Calculated properties

[r²SCAN+U] Li₅Ni₄MnO₁₀ in P-1, #2: hole band mass in a direction inclined at 8° to [100] = 1.3 m₀, hole mass mh at 4 degrees from [1−1−1] = 11 m₀, effective mass of holes at 26° to the ac-plane normal = 15 m₀
[r2SCAN] Zr3Pd2Al7 in R-3m: bulk elastic modulus = 133 GPa
[r2SCAN] ZrAsH in P-6m2, #187: CIE 1976 lightness = 77, a* = -4, CIELAB b* (+ yellow, − blue) = 1, chroma (C*ab) = 4
[r²SCAN+rVV10] Ho₅Bi₃ in Pnma, #62: Ho–Bi nearest-neighbor distance = 3.03 Å
[r2SCAN] Ca3CoN3 in P63/m: in-plane (ab) electron effective mass = 8.2 m₀, c-axis electron effective mass = 16 m₀
[r2SCAN] Sr₂Pt₄Sb₃As in P-4m2, #115: R(450 nm) = 34 %, R(550 nm) = 50 %, R(633 nm) = 52 %, R(650 nm) = 53 %
[r2SCAN] TiNb2 in C2/m: electric field gradient Vzz at Ti = -1.18 ×10²¹ V/m², EFG asymmetry (Ti) = 0.32, magnitude of the Ti quadrupole coupling constant = 7.08 MHz, highest zero-field quadrupole resonance frequency of the Ti nuclei = 1.50 MHz
[r²SCAN+U] Li₃Co(BO₃)₂ in P-1, #2: electron density-of-states effective mass = 22 m₀, electron effective density of states (Nc) at 300 K = 2.6e+21 per cm³, splitting between the lowest CB and the next like-spin CB = 0.01 eV, hole effective mass mh* = 22 m₀, hole density-of-states effective mass = 18 m₀, effective density of states in the valence band at 300 K = 2e+21 per cm³
[r2SCAN] NaRhF₄ in P2₁/c, #14: electron effective mass m* = 4.10 m₀
[r²SCAN+U shifted to the HSE06 gap] PbMnO(BO3) in Pnma: theoretical blueshift of the absorption onset from the bandgap = 0.49 eV, lowest photon energy with direct absorption coefficient α_dir ≥ 10 μm⁻¹ = 3.48 eV, direct absorption coefficient at 589 nm = 0.00 per μm, ideal solar cell efficiency for a 0.5 μm thick absorber with direct absorption only = 6.3 %
[r2SCAN] KNiPaS₃ in Cmcm, #63: convex hull distance ΔE_hull = 0.0 meV per atom, cohesive energy Ec = 5.04 eV/atom, mass density = 5.15 g cm⁻³, E_form (SOC) = -1.589 eV/atom
[r2SCAN] SmNiGa₂ in Cmmm, #65: number of 4p electrons per gallium atom in filled states = 2.3, normalized first moment of the occupied Ga 4p projected density of states about EF = -2.65 eV